DFT results

LiF(100)/CaF2(110), fit 2
functional: r2SCAN+rVV10 with HSE06 band edges
valence band step from CaF2 to LiF: -0.0547 eV
conduction band step from CaF2 to LiF: 2.30 eV

AgI(100)/CuNbO3(110)
functional: r2SCAN+rVV10 with HSE06 band edges
valence band step from CuNbO3 to AgI: 0.901 eV
conduction band step from CuNbO3 to AgI: 0.936 eV

cubic CdS(110)/CuInSe2(101), fit 2
functional: r2SCAN+rVV10 with HSE06 band edges
valence band step from CuInSe2 to CdS: -0.988 eV
conduction band step from CuInSe2 to CdS: 0.381 eV
experiment: the interface of CdS with CuInSe2 (chalcopyrite): valence band offset = 0.8 eV (in size, XPS), conduction band offset = 0.7 eV (in size, single crystal, (011) face, 298 K, CdS deposited at room temperature, non-reactive interface, photoelectron spectroscopy)

PbZrO3(001)/Ba2OTe(001)
functional: r2SCAN+rVV10 with HSE06 band edges
valence band step from Ba2OTe to PbZrO3: -1.29 eV
conduction band step from Ba2OTe to PbZrO3: -0.171 eV

F-43m ZnS(110) on Cmc21 Ge2ON2(110), fit 2
functional: r2SCAN+rVV10 with HSE06 band edges
valence band step from Ge2ON2 to ZnS: 0.382 eV
conduction band step from Ge2ON2 to ZnS: -0.672 eV

F-43m AlAs(110) on F-43m BeTe(110)
functional: r2SCAN+rVV10 with HSE06 band edges
valence band step from BeTe to AlAs: -0.247 eV
conduction band step from BeTe to AlAs: -0.651 eV

Fm-3m NaBr(100) on F-43m AlAs(110)
functional: r2SCAN+rVV10 with HSE06 band edges
valence band step from AlAs to NaBr: -2.05 eV
conduction band step from AlAs to NaBr: 1.30 eV

P63mc AlN(11-20) on F-43m BeS(110)
functional: r2SCAN+rVV10 with HSE06 band edges
valence band step from BeS to AlN: -1.25 eV
conduction band step from BeS to AlN: 0.317 eV